Calculated properties

When a C atom (in a molecule with no bond to the surface; bonded to 3 H and N; one of 6 alike) of intact adsorbed ZrCp(NMe2)3 on α-cristobalite SiO2(101) with 2.4 OSiMe3 and 2.4 OH per nm² (coverage 0.61 per nm²) is calculated with HSE06 ΔSCF on r2SCAN+rVV10 geometries (remark: not checked against measurements; one of several forms of this termination), the XPS chemical shift of C 1s relative to carbon bonded to 3 H and N in gaseous cyclopentadienyl tris(dimethylamino)zirconium is -0.82 eV.
We ran r2SCAN on HSE06 geometries on a fluorine-for-oxygen substitution complexed with a sulfur-for-oxygen substitution in monoclinic HfO₂ (space group P2₁/c) (charge 0, spin 1/2, on the O site with 3 Hf at a mean 2.08 Å and the O site with 3 Hf at a mean 2.08 Å, about C1 symmetry, nucleus: Hf with 7 O at 2.05 to 2.26 Å, 3.17 Å from the atom with the most spin) (remark: this charge is never the stable one) and found that its Voronoi atomic spin population ρ is 0.139 electrons.
We ran r²SCAN on an O atom (bonded to 2 In and 2 Zn; 2.77 Å from the defect) at an O vacancy (charge +2; the missing O was bonded to 2 In and 1 Zn; nearest metals Zn at 2.1 Å, In at 2.4 Å, In at 2.8 Å, Zn at 3.1 Å and Zn at 3.1 Å) in amorphous multicomponent oxide with In, Ga and Zn cations in a mole ratio of 2:1:3 (remark: such values missed their lab check; a learned potential made the glass; includes a lasting rearrangement of the glass) and found that its ¹⁷O quadrupole coupling C_Q (eQV_zz/h) is -2.13 MHz and its quadrupolar asymmetry is 0.04.
We ran r²SCAN on the oxygen vacancy with added OH near the interface of Si₄O₅N₂ on silicon(001) (distance from interface 1 into the amorphous Si₄O₅N₂: 0.3 Å) (remark: one site in one model; a lower structure may be missing; its depth differs with its charge; not checked against measurements) and found that its reaction energy for passivation exchanging atoms with gas-phase H₂ and O₂, Fermi level at mid-gap of Si, exothermic negative is -3.13 eV and its reaction energy for passivation by H₂O with release of 1/2 H₂ (E_F at Si mid-gap, negative = exothermic) is -0.65 eV.
We ran optB88-vdW//rev-vdW-DF2 on CH₃N(C)CH₂CNC(a) → CH₃N(C)CHCNC(a) + H(a) on the Co(0001) facet (remark: not checked against measurements) and found that its energy change of the surface reaction, each species adsorbed on its own is -0.18 eV.
When monolayer NbOI₂ in the NbOI₂-type structure (+4% uniaxial strain along the halogen-bridged axis, other axis clamped, relaxed from a polar start) is calculated with LDA (remark: not checked against measurements; it has no polar well), the lattice constant along the metal-oxygen chain axis is 3.834 Å, the lattice constant along the halide-bridged axis is 7.698 Å, the out-of-plane distance Δz between the two surface atomic planes is 4.46 Å, the dimerization, long minus short halogen-bridged metal–metal distance is 1.281 Å, the 2-dimensional stress along the metal–oxygen chain axis, positive when tensile is 0.09 N/m and the 2D stress along the halide-bridging axis, tensile taken as positive is 2.49 N/m.
We ran HSE06 on r2SCAN geometries on an In atom (bonded to 5 O; 2.75 Å from the defect) at an O vacancy (charge +2; the missing O was bonded to 3 In and 1 Zn; nearest metals In at 2.2 Å, In at 2.4 Å, Zn at 2.7 Å, In at 2.7 Å and Zn at 2.9 Å) in amorphous multicomponent oxide with In, Ga and Zn cations in a mole ratio of 3:1:1 (remark: such values missed their lab check, which had only other elements; a learned potential made the glass) and found that its ¹¹⁵In NMR quadrupolar coupling parameter C_Q is -289 MHz.
When the abstraction SiH₂I₂(g) + SiCl₃(g) → SiH₂I(g) + SiCl₃I(g) is calculated with ωB97X-D3(BJ), the ΔS_r(T = 298 K, P = 1 bar) is -0.3 J/(mol K) and the ΣZPE(products) − ΣZPE(reactants) is -4.0 kJ mol⁻¹.